r2SCAN+rVV10 gives C$_{4}$H$_{12}$O$_{3}$P$_{2}$ in C2/c a conduction-band density-of-states effective mass of 0.61 m_0, a conduction band effective density of states N$_{c}$ at room temperature of 1.2e+19 cm^-3, a CB1–CB2 separation of 0.38 eV, a hole effective mass m$_{p}$* of 9.5 m_0, a hole DOS mass m$_{dh}$ of 13 m_0 and an effective valence band density of states (300 K) of 1.1e+21 cm^-3.

r2SCAN+U predicts that NiMg$_{2}$F$_{6}$ in P4$_{2}$/mnm has a conduction-band density-of-states effective mass of 47 m_0, a conduction band effective density of states N$_{c}$ at room temperature of 8e+21 cm^-3, an energy offset of the next same-spin conduction band of 0.00 eV, a hole DOS mass m$_{dh}$ of 33 m_0, an effective valence band density of states (300 K) of 4.8e+21 cm^-3 and an energy offset ΔE to the next same-spin valence band of 0.00 eV.

r2SCAN gives Y$_{4}$C$_{2}$SeS in P$\bar{6}$m2 a conduction-band density-of-states effective mass of 0.87 m_0, a conduction band effective density of states N$_{c}$ at room temperature of 2e+19 cm^-3, a CB1–CB2 separation of 0.44 eV, a hole effective mass m$_{p}$* of 0.48 m_0, a hole DOS mass m$_{dh}$ of 0.73 m_0 and an effective valence band density of states (300 K) of 1.6e+19 cm^-3.

r2SCAN+rVV10 predicts that Cs$_{8}$P$_{2}$S in Immm has a conduction-band density-of-states effective mass of 0.39 m_0, a conduction band effective density of states N$_{c}$ at room temperature of 6.2e+18 cm^-3, a CB1–CB2 separation of 0.67 eV, a hole effective mass m$_{p}$* of 1.5 m_0, a hole DOS mass m$_{dh}$ of 2.6 m_0 and an effective valence band density of states (300 K) of 1e+20 cm^-3.

r2SCAN+rVV10 predicts that KBrCl$_{6}$ in C2/m has a conduction-band density-of-states effective mass of 3.5 m_0, a conduction band effective density of states N$_{c}$ at room temperature of 1.6e+20 cm^-3, a CB1–CB2 separation of 0.12 eV, a hole effective mass m$_{p}$* of 2.1 m_0, a hole DOS mass m$_{dh}$ of 4.1 m_0 and an effective valence band density of states (300 K) of 2.1e+20 cm^-3.

r2SCAN+U predicts that V$_{4}$LiOF$_{11}$ in P1 has a conduction-band density-of-states effective mass of 6.8 m_0, a conduction band effective density of states N$_{c}$ at room temperature of 4.5e+20 cm^-3, an energy offset of the next same-spin conduction band of 0.25 eV, an absolute energy difference between the majority- and minority-spin conduction band edges of 1.37 eV, a hole effective mass m$_{p}$* of 6.3 m_0 and a hole DOS mass m$_{dh}$ of 7.5 m_0.

r2SCAN predicts that NpAcSrN$_{4}$ in I4mm has a conduction-band density-of-states effective mass of 30 m_0, a conduction band effective density of states N$_{c}$ at room temperature of 4.1e+21 cm^-3, a CB1–CB2 separation of 0.19 eV, a hole effective mass m$_{p}$* of 1.7 m_0, a hole DOS mass m$_{dh}$ of 3.2 m_0 and an effective valence band density of states (300 K) of 1.4e+20 cm^-3.

r2SCAN+rVV10 gives AuGa5Te8 in C2 a conduction-band density-of-states effective mass of 0.17 m_0, a conduction band effective density of states N$_{c}$ at room temperature of 1.7e+18 cm^-3, a CB1–CB2 separation of 0.80 eV, a hole effective mass m$_{p}$* of 0.50 m_0, a hole DOS mass m$_{dh}$ of 0.87 m_0 and an effective valence band density of states (300 K) of 2e+19 cm^-3.

r2SCAN predicts that UCu$_{2}$K$_{2}$S$_{4}$ in C2/m has a conduction-band density-of-states effective mass of 11 m_0, a conduction band effective density of states N$_{c}$ at room temperature of 9.7e+20 cm^-3, an energy offset of the next same-spin conduction band of 0.15 eV, a hole effective mass m$_{p}$* of 1.9 m_0, a hole DOS mass m$_{dh}$ of 5.3 m_0 and an effective valence band density of states (300 K) of 3e+20 cm^-3.

r2SCAN+rVV10 gives Ca2ZnBi2 in P21/c a conduction-band density-of-states effective mass of 2.5 m_0, a conduction band effective density of states N$_{c}$ at room temperature of 9.9e+19 cm^-3, a CB1–CB2 separation of 0.00 eV, a hole effective mass m$_{p}$* of 0.26 m_0, a hole DOS mass m$_{dh}$ of 0.31 m_0 and an effective valence band density of states (300 K) of 4.3e+18 cm^-3.

r2SCAN+rVV10 gives C$_{10}$H$_{12}$N$_{2}$O$_{2}$S in P$\bar{1}$ a conduction-band density-of-states effective mass of 6.5 m_0, a conduction band effective density of states N$_{c}$ at room temperature of 4.2e+20 cm^-3, a CB1–CB2 separation of 0.06 eV, a hole effective mass m$_{p}$* of 14 m_0, a hole DOS mass m$_{dh}$ of 12 m_0 and an effective valence band density of states (300 K) of 1e+21 cm^-3.

r2SCAN gives BaRu2O6 in P-31m a conduction-band density-of-states effective mass of 7.6 m_0, a conduction band effective density of states N$_{c}$ at room temperature of 5.2e+20 cm^-3, an energy offset of the next same-spin conduction band of 0.18 eV, a hole effective mass m$_{p}$* of 1.2 m_0, a hole DOS mass m$_{dh}$ of 2.0 m_0 and an effective valence band density of states (300 K) of 7e+19 cm^-3.

r2SCAN gives FrPt(SO4)2 in P-1 a conduction-band density-of-states effective mass of 10 m_0, a conduction band effective density of states N$_{c}$ at room temperature of 8e+20 cm^-3, an energy offset of the next same-spin conduction band of 2.86 eV, a hole effective mass m$_{p}$* of 5.7 m_0, a hole DOS mass m$_{dh}$ of 6.9 m_0 and an effective valence band density of states (300 K) of 4.6e+20 cm^-3.

r2SCAN+rVV10 gives C$_{6}$H$_{8}$N$_{2}$O$_{2}$S$_{2}$ in P2$_{1}$/c a conduction-band density-of-states effective mass of 14 m_0, a conduction band effective density of states N$_{c}$ at room temperature of 1.3e+21 cm^-3, a CB1–CB2 separation of 0.00 eV, a hole effective mass m$_{p}$* of 2.7 m_0, a hole DOS mass m$_{dh}$ of 6.5 m_0 and an effective valence band density of states (300 K) of 4.1e+20 cm^-3.

r2SCAN+U predicts that NiPbLi$_{4}$O$_{6}$ in C2 has a conduction-band density-of-states effective mass of 2.0 m_0, a conduction band effective density of states N$_{c}$ at room temperature of 7.3e+19 cm^-3, a CB1–CB2 separation of 0.34 eV, a hole effective mass m$_{p}$* of 2.5 m_0, a hole DOS mass m$_{dh}$ of 4.5 m_0 and an effective valence band density of states (300 K) of 2.4e+20 cm^-3.

r2SCAN+rVV10 predicts that Tl$_{3}$CsBr$_{8}$ in P$\bar{3}$m1 has a conduction-band density-of-states effective mass of 0.54 m_0, a conduction band effective density of states N$_{c}$ at room temperature of 1e+19 cm^-3, a CB1–CB2 separation of 0.92 eV, a hole effective mass m$_{p}$* of 7.5 m_0, a hole DOS mass m$_{dh}$ of 9.0 m_0 and an effective valence band density of states (300 K) of 6.8e+20 cm^-3.

r2SCAN+rVV10 predicts that C5H2Cl2N4 in P212121 has a conduction-band density-of-states effective mass of 6.0 m_0, a conduction band effective density of states N$_{c}$ at room temperature of 3.7e+20 cm^-3, a CB1–CB2 separation of 0.00 eV, a hole effective mass m$_{p}$* of 6.2 m_0, a hole DOS mass m$_{dh}$ of 9.6 m_0 and an effective valence band density of states (300 K) of 7.4e+20 cm^-3.

r2SCAN+rVV10 predicts that GdLaO$_{2}$Br$_{2}$ in P4mm has a conduction-band density-of-states effective mass of 17 m_0, a conduction band effective density of states N$_{c}$ at room temperature of 1.8e+21 cm^-3, an energy offset of the next same-spin conduction band of 0.00 eV, a hole effective mass m$_{p}$* of 1.8 m_0, a hole DOS mass m$_{dh}$ of 5.3 m_0 and an effective valence band density of states (300 K) of 3.1e+20 cm^-3.

r2SCAN predicts that SrCa3O4 in Pm-3m has a conduction-band density-of-states effective mass of 1.3 m_0, a conduction band effective density of states N$_{c}$ at room temperature of 3.8e+19 cm^-3, a CB1–CB2 separation of 0.00 eV, a hole effective mass m$_{p}$* of 1.3 m_0, a hole DOS mass m$_{dh}$ of 4.5 m_0 and an effective valence band density of states (300 K) of 2.4e+20 cm^-3.

r2SCAN predicts that Fe$_{3}$TiSi$_{2}$ in P$\bar{3}$m1 has a conduction-band density-of-states effective mass of 11 m_0, a conduction band effective density of states N$_{c}$ at room temperature of 8.9e+20 cm^-3, a CB1–CB2 separation of 0.00 eV, a hole effective mass m$_{p}$* of 0.34 m_0, a hole DOS mass m$_{dh}$ of 0.30 m_0 and an effective valence band density of states (300 K) of 4.1e+18 cm^-3.

r2SCAN predicts that Tm2Te4O11 in C2/c has a conduction-band density-of-states effective mass of 5.7 m_0, a conduction band effective density of states N$_{c}$ at room temperature of 3.4e+20 cm^-3, a CB1–CB2 separation of 0.00 eV, a hole effective mass m$_{p}$* of 2.5 m_0, a hole DOS mass m$_{dh}$ of 3.0 m_0 and an effective valence band density of states (300 K) of 1.3e+20 cm^-3.

r2SCAN+rVV10 gives NbRb$_{2}$Se$_{3}$ in P$\bar{1}$ a conduction-band density-of-states effective mass of 2.6 m_0, a conduction band effective density of states N$_{c}$ at room temperature of 1.1e+20 cm^-3, a CB1–CB2 separation of 0.29 eV, a hole effective mass m$_{p}$* of 5.5 m_0, a hole DOS mass m$_{dh}$ of 7.9 m_0 and an effective valence band density of states (300 K) of 5.6e+20 cm^-3.

r2SCAN+rVV10 gives FeLa$_{6}$NaI$_{12}$ in R$\bar{3}$ a conduction-band density-of-states effective mass of 15 m_0, a conduction band effective density of states N$_{c}$ at room temperature of 1.5e+21 cm^-3, an energy offset of the next same-spin conduction band of 0.00 eV, a hole DOS mass m$_{dh}$ of 12 m_0, an effective valence band density of states (300 K) of 9.9e+20 cm^-3 and an energy offset ΔE to the next same-spin valence band of 0.00 eV.

r2SCAN predicts that TiAlY$_{3}$S$_{7}$ in P6$_{3}$ has a conduction-band density-of-states effective mass of 5.3 m_0, a conduction band effective density of states N$_{c}$ at room temperature of 3.1e+20 cm^-3, an energy offset of the next same-spin conduction band of 0.34 eV, a hole effective mass m$_{p}$* of 1.0 m_0, a hole DOS mass m$_{dh}$ of 5.1 m_0 and an effective valence band density of states (300 K) of 2.8e+20 cm^-3.